According to r²SCAN, the tetragonal Mg6AuZn (100) surface in I4/mmm (6.8 Å slab) has a mean distance to the nearest neighbour of 2.847 Å, a distance between the film's outermost nuclei of 4.816 Å and a shortest distance between two atoms of 2.691 Å.
According to r²SCAN, the tetragonal NaReO4 (001) surface in I4_1/a (5.8 Å slab) has a mean distance to the nearest neighbour of 1.855 Å, a distance between the film's outermost nuclei of 4.900 Å and a shortest distance between two atoms of 1.728 Å.
At the HSE06 level, the (100) surface of MgCd2Hg2Te5 in Imm2 (9.2 Å film) shows a mean distance to the nearest neighbour of 2.776 Å, a distance between the film's outermost nuclei of 7.467 Å and a shortest distance between two atoms of 2.747 Å.
At the r²SCAN level, the (010) surface of TiPt2 in Immm (9.4 Å film) shows a mean distance to the nearest neighbour of 2.649 Å, a distance between the film's outermost nuclei of 7.423 Å and a shortest distance between two atoms of 2.590 Å.
At the HSE06 level, the lambda-MnO2 (001) surface (8.0 Å slab) (remark: not the ground state) shows a mean distance to the nearest neighbour of 1.830 Å, a distance between the film's outermost nuclei of 6.202 Å and a shortest distance between two atoms of 1.786 Å.
According to HSE06, the (010) surface of MgCdHgS3 in Imm2 (6.2 Å film) has a mean distance to the nearest neighbour of 2.454 Å, a distance between the film's outermost nuclei of 4.473 Å and a shortest distance between two atoms of 2.373 Å.
According to r²SCAN, the tetragonal HfPdCu (110) surface in I4mm (9.5 Å slab) has a mean distance to the nearest neighbour of 2.672 Å, a distance between the film's outermost nuclei of 7.181 Å and a shortest distance between two atoms of 2.627 Å.
According to PBEsol, the rhombohedral Fe4CoAl2 (0001) surface in R-3m (11.5 Å slab) has a mean distance to the nearest neighbour of 2.371 Å, a distance between the film's outermost nuclei of 10.42 Å and a shortest distance between two atoms of 2.319 Å.
According to HSE06, the monoclinic ordered AlP0.6As0.4 (010) surface in Cm (7.8 Å slab) has a mean distance to the nearest neighbour of 2.354 Å, a distance between the film's outermost nuclei of 6.463 Å and a shortest distance between two atoms of 2.319 Å.
At the PBEsol level, a (010) slab of Pb3Sn2Se5 (parent-cubic {100} orientation, thickness of about 9 Å, with replacement of the outermost tin by zinc) shows a mean distance to the nearest neighbour of 2.834 Å, a height between the outermost atoms of 6.028 Å and a distance from a replaced site to the nearest atom of the rest of the film of 2.585 Å.
At the r²SCAN level, the tetragonal YB2C2 (101) surface in I4/mcm (8.5 Å slab) shows a mean distance to the nearest neighbour of 1.699 Å, a distance between the film's outermost nuclei of 7.078 Å and a shortest distance between two atoms of 1.406 Å.
According to r²SCAN, the tetragonal MgYSn2 (100) surface in I4/mmm (4.5 Å slab) has a mean distance to the nearest neighbour of 3.134 Å, a distance between the film's outermost nuclei of 2.499 Å and a shortest distance between two atoms of 3.087 Å.
According to r²SCAN, the (001) surface of Zr2N in I41/amd (9.5 Å film) has a mean distance to the nearest neighbour of 2.246 Å, a distance between the film's outermost nuclei of 7.410 Å and a shortest distance between two atoms of 2.213 Å.
According to HSE06, the monoclinic GaAlS2Se (010) surface in Cm (9.3 Å slab) has a mean distance to the nearest neighbour of 2.232 Å, a distance between the film's outermost nuclei of 9.259 Å and a shortest distance between two atoms of 2.167 Å.
According to PBEsol, the rhombohedral In2Ga2STe3 (11-20) surface in R3m (6.2 Å slab) has a mean distance to the nearest neighbour of 2.670 Å, a distance between the film's outermost nuclei of 4.698 Å and a shortest distance between two atoms of 2.351 Å.
At the r²SCAN level, the hexagonal TiNb2N3 (11-20) surface in P-6m2 (5.8 Å slab) shows a mean distance to the nearest neighbour of 2.060 Å, a distance between the film's outermost nuclei of 4.230 Å and a shortest distance between two atoms of 1.951 Å.
According to HSE06, the monoclinic Cu2HgSiS3Se (010) surface in Cm (11.6 Å slab) has a mean distance to the nearest neighbour of 2.234 Å, a distance between the film's outermost nuclei of 11.59 Å and a shortest distance between two atoms of 2.060 Å.
At the r²SCAN level, the orthorhombic In2Te (100) surface in Cmcm (6.5 Å slab) shows a mean distance to the nearest neighbour of 2.976 Å, a distance between the film's outermost nuclei of 4.489 Å and a shortest distance between two atoms of 2.903 Å.
According to r²SCAN, the tetragonal Zr3Au (110) surface in P4/mmm (9.0 Å slab) has a mean distance to the nearest neighbour of 2.942 Å, a distance between the film's outermost nuclei of 6.773 Å and a shortest distance between two atoms of 2.897 Å.
According to PBEsol, a (110) slab of PdSn (roughly 10 Å in thickness, outermost Sn sites occupied by Ge) has a mean distance to the nearest neighbour of 2.573 Å, a height between the outermost atoms of 8.475 Å and a distance from a replaced site to the nearest atom of the rest of the film of 2.415 Å.
At the PBEsol level, the tetragonal Mn3Ni (100) surface in I4/mmm (8.7 Å slab) (remark: doubtful) shows a mean distance to the nearest neighbour of 2.414 Å, a distance between the film's outermost nuclei of 7.069 Å and a shortest distance between two atoms of 2.381 Å.
At the r²SCAN level, the (11-20) surface of Ge3C in R-3m (5.4 Å film) shows a mean distance to the nearest neighbour of 2.021 Å, a distance between the film's outermost nuclei of 4.851 Å and a shortest distance between two atoms of 1.510 Å.
At the PBEsol level, the tetragonal CoNi3 (110) surface in P4/mmm (3.5 Å slab) shows a mean distance to the nearest neighbour of 2.346 Å, a distance between the film's outermost nuclei of 1.632 Å and a shortest distance between two atoms of 2.310 Å.
According to r²SCAN, the tetragonal TiIr2Ga (100) surface in I4/mmm (6.1 Å slab) has a mean distance to the nearest neighbour of 2.567 Å, a distance between the film's outermost nuclei of 4.843 Å and a shortest distance between two atoms of 2.503 Å.
At the PBEsol level, the trigonal Co2NiAl3 (11-20) surface in P3m1 (6.7 Å slab) shows a mean distance to the nearest neighbour of 2.353 Å, a distance between the film's outermost nuclei of 5.650 Å and a shortest distance between two atoms of 2.242 Å.
According to r²SCAN, the trigonal Ti2Rh3Cu (10-10) surface in P-3m1 (3.7 Å slab) has a mean distance to the nearest neighbour of 2.474 Å, a distance between the film's outermost nuclei of 2.469 Å and a shortest distance between two atoms of 2.390 Å.
According to PBEsol, the tetragonal YCo4Sn6 (100) surface in I-42m (9.9 Å slab) has a mean distance to the nearest neighbour of 2.522 Å, a distance between the film's outermost nuclei of 8.988 Å and a shortest distance between two atoms of 2.315 Å.
According to r²SCAN, the orthorhombic LaAuZn2 (001) surface in Cmcm (13.5 Å slab) has a mean distance to the nearest neighbour of 2.717 Å, a distance between the film's outermost nuclei of 12.49 Å and a shortest distance between two atoms of 2.512 Å.
At the PBEsol level, the orthorhombic BaMgO2 (001) surface in Pnma (12.0 Å slab) shows a mean distance to the nearest neighbour of 2.116 Å, a distance between the film's outermost nuclei of 10.03 Å and a shortest distance between two atoms of 1.910 Å.
According to r²SCAN, the (101) surface of CaNi4Si2 in I4/mcm (10.1 Å film) (remark: doubtful: the cells may differ in a second way, such as a distortion that only some of them made, so their differences needn't come from the stated change) has a mean distance to the nearest neighbour of 2.348 Å, a distance between the film's outermost nuclei of 9.779 Å and a shortest distance between two atoms of 2.230 Å.
At the r²SCAN level, the (110) surface of TaRuAu in I4mm (7.0 Å film) shows a mean distance to the nearest neighbour of 2.602 Å, a distance between the film's outermost nuclei of 5.073 Å and a shortest distance between two atoms of 2.473 Å.
According to r²SCAN, the cubic NiBi2 (110) surface in Pa-3 (4.6 Å slab) has a mean distance to the nearest neighbour of 2.673 Å, a distance between the film's outermost nuclei of 3.315 Å and a shortest distance between two atoms of 2.652 Å.